{"compound": "K2HgAs", "space_group": "P63/mmc", "system": "(10-10) surface, 9.0 Å film", "method": "DFT (PBEsol)", "theoretical band gap [eV]": 0.2}
{"compound": "ordered Ga0.5Al0.5P", "space_group": "P-4m2", "method": "PET-OMat-S (machine-learned potential)", "volume [Å³ per atom]": 21}
{"compound": "Hg2AsI", "space_group": "R3m", "system": "(11-20) surface, 6.7 Å film", "method": "DFT (PBE)", "remark": "doubtful: it includes the strain energy of another functional's geometry", "surface energy [J/m²]": 0.0}
{"compound": "FeAsS(010) slab", "space_group": "P21/c", "system": "11.2 Å thin film", "method": "SevenNet-l3i5 (machine-learned potential)", "surface energy [J/m²]": 1.0}
{"compound": "CsCl-type RuSi", "method": "MACE-MPA-0 (machine-learned potential)", "volume [Å³ per atom]": 13}
{"compound": "ordered Sc0.5In0.5N(010) slab", "space_group": "Cmmm", "system": "11.5 Å thin film", "method": "DFT (PBE)", "electron affinity [eV]": 3.6}
{"compound": "rock-salt SnTe(001) slab", "system": "12.6 Å thin film", "method": "DFT (PBEsol)", "mean distance to the nearest neighbour [Å]": 2.968, "distance between the film's outermost nuclei [Å]": 9.446, "shortest distance between two atoms [Å]": 2.952}
{"compound": "ordered Zr0.5Ti0.5Si2(110) slab", "space_group": "F222", "system": "8.6 Å thin film", "method": "DFT (PBEsol)", "density of states within about 0.2 eV of the Fermi level [states/eV per atom]": 0.625}